According to r2SCAN+D3(BJ), C6H2Br2N2O (P2_12_12_1, no. 19) has a harmonic mean of the directional hole effective masses of 5.242 m₀.
At the HSE level, Mg2Hg2SSe3 (P3m1, no. 156) shows a calculated direct band gap of 1.016 eV, a G_Hill of 17.02 GPa, an isotropic Young's modulus in the Voigt–Reuss–Hill (VRH) scheme of 46.03 GPa, a C11 of 76.35 GPa, a C12 of 43.76 GPa and a C13 of 35.69 GPa.
At the PET-MAD-S 1.6 (machine-learned potential) level, LaPt2As (I-42d, no. 122) (remark: without LO-TO splitting) shows a top zone-centre optical mode of 304 cm⁻¹.
At the r²SCAN level, RbTl3I4 (Cmmm, no. 65) shows a θD from the mean sound velocity of 97.57 K.
At the rev-vdW-DF2 level, Hf3S5Te (P3m1, no. 156) (+3.6% equibiaxial strain in (0001)) shows a density of states within about 0.2 eV of the Fermi energy of 0.227 states/eV per atom, a strain energy of 23.35 meV per atom and a mean in-plane stress (negative in compression) of 4.422 GPa.
At the GGA-PBEsol level, minium (Pb3O4) (-1% equibiaxial strain in (100)) shows a harmonic mean of the directional hole effective masses of 1.087 m₀, a strain energy of 0.571 meV per atom and a mean in-plane stress (negative in compression) of -0.437 GPa.
At the r²SCAN level, BaScSnF (P4/nmm, no. 129) shows a ρ of 4.796 g/cm^3, a mean nearest-neighbor separation of 2.808 angstrom, an a-axis length of 4.824 angstrom, a lattice constant c of 9.523 angstrom and a ⟨dNN⟩ (Sn site, 4-fold coordination) of 2.909 angstrom.
At the HSE06+BSE level, BaSrAl2F10 (C2) shows an EB of the lowest-lying direct exciton of 1.762 eV and a refractive index at 589 nm including excitonic effects of 1.460.